HSE06 hybrid DFT predicts that a (110) slab of M-yttrium orthotantalate [C2/c] (4.7 Å thick layer) has a surface energy of 1.0 J/m².
DFT (PBEsol) predicts that the (100) surface of Sn2HgBi2 [P4/mbm] (12.9 Å film) has a surface energy of 0.3 J/m².
PET-OMat-S (machine-learned potential) predicts that RhCo [P3m1] has a shear modulus (Hill average) of 100.5 GPa, a Young's modulus (Hill average) of 256.1 GPa, an elastic constant C11 of 349.2 GPa, an elastic constant C12 of 117.5 GPa, an elastic constant C13 of 102.3 GPa and an elastic constant C33 of 352.9 GPa.
DD-r2SCANH predicts that Cd3 Mg1 Te4 [Pm] has a calculated widest gap near the Fermi level of 2.368 eV and a calculated gap between filled and empty levels of 2.368 eV.
r2SCAN+D3(BJ) predicts that a neutral Bi vacancy (site 2 of 2) in Sr8PtBi5 [I-4] (28-atom cell, from the pure elements) (remark: doubtful: it includes the strain energy of another functional's geometry) has a formation energy of 1.6 eV.
DFT (PBEsol) gives Br4 Cl2 Se1 Tl2 [I4/m] (remark: doubtful) a hole mass (harmonic mean over directions) of 0.960 m_e.
r2SCAN+rVV10 gives the (100) surface of ZrIrAs [Imm2] (8.3 Å film) a density of states within about 0.2 eV of the Fermi level of 0.438 states/eV per atom.
DFT-LDA predicts that nitrogen incorporated on the oxygen sublattice (site 3 of 4) in Cd1 Mg6 O8 Zn1 [C2/m] (12.5% N substitution) (remark: doubtful: the moment doesn't fit the electron count, so bands are partly filled on this k-mesh) has a net spin moment of the cell of 0.750 μB and a largest spin moment on one atom of 0.500 μB.
HSE06 hybrid DFT predicts that a (001) film of IrPt (about 8 Å thick) has a density of states within about 0.2 eV of the Fermi level of 0.851 states/eV per atom.
HSE06 hybrid DFT predicts that Rb2ZrCl2I4 [C2/m] has a lattice constant a of 13.21 Å, a lattice constant b of 8.273 Å and a lattice constant c of 6.750 Å.
HSE06 hybrid DFT predicts that a (100) slab of Pd1 Pt1 Zn4 [C2/m] (16.2 Å thick layer) (remark: doubtful) has a work function of 3.8 eV.
r2SCAN+SOC gives boron incorporated on the carbon sublattice in C1 Mg2 Rh6 [Fm-3m] (site fraction 1/4) a density of states within about 0.4 eV of the Fermi level of 0.732 states/eV per atom.
DFT-LDA predicts that a (110) slab of Mo1 O4 Ta1 [I4₁md] (9.7 Å thick layer) has a work function of 5.4 eV.
DFT (PBEsol) gives F6 Hf1 Mn1 [Fm-3m] a calculated widest gap near the Fermi level of 2.636 eV and a calculated gap between filled and empty levels of 2.636 eV.
r2SCAN meta-GGA predicts that Ba1 Cu1 Sb1 Te3 [P2₁/m] has a mean electron effective mass of 0.23 electron masses.
DFT (PBEsol) predicts that a (110) slab of Ag1 Ca1 La1 Te3 [P2₁/m] (7.7 Å thick layer) has a calculated band gap of 1.1 eV.
AM05 predicts that the neutral cadmium vacancy (site 2 of 3) in Cd4 Mg3 O8 Zn1 [Pmm2] (pure-element reservoirs, 32-atom supercell) (remark: doubtful: it includes the strain energy of another functional's geometry) has a formation energy of 3.9 eV.
HSE06 hybrid DFT predicts that a (001) slab of Br3 Rb2 Tl1 [Immm] (7.2 Å thick layer) has a surface energy of 0.2 J/m².
HISS predicts that the neutral hydrogen vacancy in CoC₆N₆H₃ (cobalticyanic acid) [P-31m] (32 atoms/cell) has a calculated widest gap near the Fermi level of 5.911 eV, a calculated gap between filled and empty levels of 0.757 eV and a net spin moment of the cell of 1 μB.
r2SCAN+rVV10 predicts that titanium incorporated on the chromium sublattice in CrSbSe₃ (chromium antimony triselenide) [Pnma] (site fraction 1/8) has a net spin moment of the cell of 22 μB and a largest spin moment on one atom of 3.161 μB.
HSE03 predicts that a (010) slab of Cu1 In1 Mg1 Te3 [Cm] (4.4 Å thick layer) has an electron affinity of 3.4 eV.
HSE06 hybrid DFT predicts that a (100) slab of Ge1 O4 Ti1 [I-4m2] (9.3 Å thick layer) has a mean distance to the nearest neighbour of 1.838 Å, a distance between the film's outermost nuclei of 7.857 Å and a shortest distance between two atoms of 1.746 Å.
HSE06 hybrid DFT gives a (100) slab of Ca1 Ga1 Pt2 Sn1 [P4/nmm] (8.5 Å thick layer) (remark: doubtful: it includes the strain energy of another functional's geometry) a surface energy of 0.9 J/m².
DFT (PBEsol) gives molybdenum incorporated on the vanadium sublattice (8-fold site) in As3 C1 V5 [P6₃/mcm] (site fraction 1/20) a substitution energy of 0.9 eV.